DFT results

When InGaZnO4 (R3m) with Se on 11.1% of the Ga sites (1.4×10²¹ cm⁻³) (crystal with Ga and Zn in separate layers, periodic array of neutral dopants, at the undoped r2SCAN lattice, site symmetry m) is calculated with DFT-r2SCAN (remark: not checked against measurements; another form is close in energy, and other methods may prefer it), the total magnetization per dopant atom is 1 Bohr magnetons, the mean stress-free linear lattice strain is 0.388 %, the relative change in lattice parameter c on relaxing the cell is -0.178 %, the relative linear expansion perpendicular to c expected on cell optimization is 0.671 %, the doping-induced linear strain coefficient β (ε = βN) is 2.85 Å³ and the calculated band gap change due to dopant-induced lattice strain alone is -0.031 eV.